Calculated properties

Q: What does r2SCAN+rVV10 give for a neutral Te vacancy (VTe) in CuCdAlTe3 (space group #20) (Te-rich chemical potentials)?
A: The formation energy is 2.7 eV.

Task: estimate the DFT-HSE06 result for Sr3Al2P4 (space group #15).
Answer: calculated Eg 1.9 eV

Task: estimate the DFT-r2SCAN result for SrPdGa3 (space group #63).
Answer: calculated Eg 0.0 eV

Q: What does DFT-r2SCAN give for BiAu8O4(AsO4)7 (space group #5)?
A: The E_f is -0.7 eV per atom.

Q: What does r2SCAN+rVV10 give for the (110) face of ordered Sn0.5Ge0.5Te (space group #6)?
A: The surface energy σ is 0.3 J/m^2.

Task: estimate the DFT-r2SCAN result for Ti5TaC5 (space group #12) (element: H).
Answer: avg. E_bind per interstitial H atom 0.74 eV and relative volume change on filling with hydrogen 0.0 %

Q: What does r2SCAN+rVV10 give for Sc3InS6 (space group I41/amd)?
A: The mass per unit volume is 3.23 g/cm3, the energy relative to competing phases is 20 meV per atom and the E_coh per atom is 5.19 eV per atom.

Task: estimate the DFT-r2SCAN result for YMgIr (space group #62).
Answer: magnetization M 0.0 μB per atom

Task: estimate the rev-vdW-DF2 result for ordered Ta1.5Nb0.5Se (space group #99).
Answer: energy barrier for interlayer sliding 8.47 meV/Å^2 and interlayer slip barrier (harder-to-shear interface if there are two) 8.47 meV/Å^2

Task: estimate the r2SCAN+rVV10 result for NiC8O2N6H12S2 (space group #14).
Answer: max. atomic moment 1.67 μ_B, spontaneous magnetization 0.00 T and energy by which FM order is favored over the best competing order -1 meV per magnetic atom

Task: estimate the DFT-r2SCAN result for Sc17TiIr6O36 (space group P1) (remark: the magnetic order is undecided).
Answer: magnetization M 0.0 μB per atom

Task: estimate the band alignment in G0W0 (on r2SCAN's bands) result for the (0001) face of CaBi2Te4 (space group #166).
Answer: G0W0 ionization potential 5.61 eV, depth of the G0W0 quasiparticle conduction band edge below the vacuum level 4.46 eV, hole barrier height from Si (G0W0, most stable facet) -0.32 eV, lower of the G0W0 electron and hole injection barriers from silicon -0.32 eV and G₀W₀ quasiparticle conduction-band discontinuity at the lowest-energy face with respect to Si 0.16 eV

Q: What does HSEsol give for Be16Si16BiAs31 (space group #5)?
A: The calculated band gap with SOC is 1.27 eV, the mass per unit volume is 4.33 g/cm3 and the energy relative to competing phases is 16 meV per atom.

Task: estimate the DFT-r2SCAN result for AgCdInS3 (space group #9).
Answer: magnetization M 0.0 μB per atom

Task: estimate the DFT-r2SCAN result for the (110) face of LuRh3C (space group #221).
Answer: work function 3.9 eV

Q: What does r2SCAN+U give for Li9Mn7O16 (space group P-1) (remark: the magnetic order is undecided)?
A: The max. atomic moment is 3.30 μ_B, the spontaneous magnetization is 0.16 T and the energy by which FM order is favored over the best competing order is -31 meV per magnetic atom.